Computed values

With rev-vdW-DF2//r²SCAN+rVV10, we obtain for the reaction MoCp2H2 → MoH(C5H5)2* + H* (MoCp2H2 = bis(cyclopentadienyl)dihydridomolybdenum) on amorphous HfO2 with 6.7 OH/nm² (1.19 nm² cell) (remark: not checked against measurements; one patch of a glass that a learned potential made) an energy change of reaction from isolated reactants to adsorbed products of 0.42 eV.

With transition-state theory on ωB97M-V//r²SCAN+rVV10, we obtain for the reaction MoOCl4 → MoOCl4(Cl)* (in which the surface's Si-Cl bond parts, with what it took from the surface in brackets) on Cl-terminated α-cristobalite SiO2(101) (4.9 Cl/nm²) (1.63 nm² cell, gas at 10 Pa) (remark: r2SCAN+rVV10 missed its lab check on sticking probabilities; the product can fall back, so it assumes a further step that takes 1 s) a log10 of the site-normalised net rate (s⁻¹) at 150 °C, parallel reactions not considered of -17.8, a log10 of the site-normalised net rate (s⁻¹) at 250 °C, parallel reactions not considered of -17.0, a log10 of the site-normalised net rate (s⁻¹) at 350 °C, parallel reactions not considered of -16.5 and a log10 of the site-normalised net rate (s⁻¹) at 450 °C, parallel reactions not considered of -16.1.

Calculations on the reaction Ru(EtCp)2 → Ru(EtCp)* + EtCp* (Ru(EtCp)2 = bis(ethylcyclopentadienyl)ruthenium) on clean Cu(100) (1.01 nm² cell) with RPBE//r²SCAN+rVV10 (remark: r2SCAN+rVV10 missed its lab check on barriers) yield an apparent barrier (transition state vs. separated reactants) of 3.25 eV.

Calculations on the reaction [C4H9S]* + SiH(NMe2)3 → NMe2* + [C4H9S]SiH(NMe2)2 (SiH(NMe2)3 = tris(dimethylamino)silane) at a full inhibitor layer of butanethiol (bound by BuSH → C4H9S* + ½ H2; 5.7 per nm²) on clean Ru(0001) (1.57 nm² cell, gas at 10 Pa) with transition-state theory on r²SCAN+rVV10 (remark: not checked against measurements; from a constrained structure, not a true saddle; the final products' energy is unknown; with estimated vibrations) yield a log10 of the site-normalised net rate (s⁻¹) at 150 °C, parallel reactions not considered of -73.5, a log10 of the site-normalised net rate (s⁻¹) at 250 °C, parallel reactions not considered of -60.2 and a log10 of the site-normalised net rate (s⁻¹) at 350 °C, parallel reactions not considered of -51.2.

With optB88-vdW//r²SCAN+rVV10, we obtain for tris(tert-butoxy)(hydroxy)silane adsorbed on a full inhibitor layer of (dimethylamino)trimethylsilane (bound by SiMe3(NMe2) → SiC5H14N* + ½ H2; 2.0 per nm²), less one molecule per cell, on clean Mo(110) (1.54 nm² cell) (remark: not checked against measurements) an adsorption energy for molecular (undissociated) adsorption, negative if favorable of -1.44 eV.

With optB88-vdW//r²SCAN+rVV10, we obtain for the reaction [CH3O3S]* + MoCl5 → Cl* + [CH3O3S]MoCl4* at a full inhibitor layer of methanesulfonic acid (bound by MeSO3H → CH3SO3* + ½ H2; 5.6 per nm²) on clean TiN(100) surface (1.78 nm² cell) (remark: not checked against measurements; from a constrained structure, not a true saddle) an apparent barrier (transition state vs. separated reactants) of 3.61 eV.

With optB88-vdW//r²SCAN+rVV10, we obtain for the reaction [C4H9S]* + Si2Cl6 → Cl* + [C4H9S]Si(SiCl3)Cl2 at a full inhibitor layer of butanethiol (bound by BuSH → C4H9S* + ½ H2; 6.1 per nm²) on bare W(110) (1.48 nm² cell) (remark: not checked against measurements; an inhibitor lifts off the surface, over an unknown barrier; from a constrained structure, not a true saddle) an apparent barrier (transition state vs. separated reactants) of 2.95 eV and a reaction barrier from the adsorbed state of 3.44 eV.

Calculations on a full inhibitor layer of butanethiol (bound by BuSH → C4H9S* + ½ H2) on bare Ir(111) (1.59 nm² cell, 5.7 molecules per nm²) with r²SCAN+rVV10 (remark: this method missed its lab check on layers' densities and losses) yield a mean ΔE_r per molecule of -1.83 eV.